First-principles data

NH₃ on O-precovered Mo(110) (10.7 O/nm²), surface cell area 1.12 nm²
functional: rev-vdW-DF2
remark: the layer has a lower arrangement that the search missed
d_min(N–Mo), adsorbate N to surface Mo: 2.30 Å
d_N–H of the adsorbed species: 1.03 Å